DFT results

1. rhombohedral ordered Mg₀.₅Zn₀.₅Sn₀.₅Ge₀.₅O₃ (space group R3): DFT (PBEsol) volume 10.6 Å3/atom
2. tetragonal CuSi₂Zr (space group P4/nmm): DFT (PBEsol) volume 15.1 Å3/atom
3. ZnAl2Se4 (space group Ama2), As substituting for Se (next to 3 Al), 12.5% As: PBEsol0 (remark: doubtful) net spin magnetisation per cell 0.500 μ_B, largest atomic spin magnetic moment 0.202 μ_B
4. tetragonal O₄TaTi (space group I4₁md), (110) face, film thickness 7.1 Å: PW91 workfunction 4.33 eV